Task: estimate the vdW-DF3-opt2 result for the cubic ScHfIrCu(110) surface in #216 (9.1 Å film).
Answer: computed energy band gap 0.00 eV

Task: estimate the HSE06 result for tetragonal La3NdS4F4 in #107.
Answer: computed energy band gap 2.26 eV

Task: estimate the HSE06 result for a (100)-oriented film of Pd8CuIn2 (about 13 Å thick (on the ordered crystal's own axes), with Sn for the outermost In).
Answer: computed energy band gap 0.00 eV

Task: estimate the WC result for orthorhombic ordered YGa2Sc0.5Al0.5N4 in #38.
Answer: computed energy band gap 1.42 eV

Q: What does HSE12s give for monoclinic Hf2VS3Se3 in #8?
A: The computed energy band gap is 0.00 eV.

Q: What does HSE06 give for AgIn2SbTe2 in Cmc21?
A: The computed energy band gap is 0.44 eV.

Task: estimate the HSE06 result for the (010) surface of Nb2Co3Ag in Ama2 (8.3 Å film).
Answer: computed energy band gap 0.00 eV

Task: estimate the HSE06 result for the t-HfO2(101) surface (11.7 Å film).
Answer: computed energy band gap 5.93 eV
In the lab, bulk HfO2 (monoclinic, P21/c) shows a band gap of 5.8 eV.

Task: estimate the mBEEF result for the (010) surface of HfH2Se2 in C2/m (11.4 Å film).
Answer: computed energy band gap 1.27 eV

Q: What does PBEsol give for the (101) surface of Hg2SiTe4 in I-42m (11.1 Å film)?
A: The computed energy band gap is 1.17 eV.

Q: What does HSE06 give for the tetragonal Hf2MnIr(110) surface in #123 (9.0 Å film)?
A: The computed energy band gap is 0.00 eV.

Task: estimate the PBEsol result for the rhombohedral Ag2Cu2In(10-11) surface in #166 (7.5 Å film).
Answer: computed energy band gap 0.00 eV

Task: estimate the LDA+U+SOC result for tetragonal Cu2MnSiS4 in #121.
Answer: computed energy band gap 1.64 eV

Q: What does r2SCAN give for a (010)-oriented film of TiV6Mo5 (about 13 Å thick ({110} on the underlying cubic axes), with Mn for the outermost V) (remark: doubtful)?
A: The computed energy band gap is 0.00 eV.

Task: estimate the HSE06+D3(BJ) result for monoclinic HfNbS2Te2 in #8.
Answer: computed energy band gap 0.00 eV

Task: estimate the HSE06 result for the tetragonal YRh3P(100) surface in #107 (7.9 Å film).
Answer: computed energy band gap 0.00 eV

Task: estimate the PBEsol+SOC result for monoclinic TaMn2S6 in #12.
Answer: computed energy band gap 0.00 eV

Q: What does HSE06 give for orthorhombic WCrO4 in #65 (remark: not the ground state)?
A: The computed energy band gap is 0.00 eV.

Task: estimate the HSE06 result for AlMgZnSbO6 in R3.
Answer: computed energy band gap 4.49 eV

Task: estimate the HSE06 result for the (100) surface of YNi2SiP in I4mm (7.7 Å film).
Answer: computed energy band gap 0.00 eV

Task: estimate the HSE06+D3 result for a 2D slab of trigonal InSnSe3 in #162 (2 layers).
Answer: computed energy band gap 1.28 eV

Q: What does HSE06 give for W3Mo2Ge2Si8 in C2/m?
A: The computed energy band gap is 0.00 eV.

Task: estimate the HISS result for the trigonal InMnVF6(11-20) surface in #149 (8.2 Å film) (remark: doubtful: the cells may differ in a second way, such as a distortion that only some of them made, so their differences needn't come from the stated change).
Answer: computed energy band gap 3.79 eV

Task: estimate the HSE12s result for monoclinic ordered Cs0.5Rb1.5CdPb in #6.
Answer: computed energy band gap 0.33 eV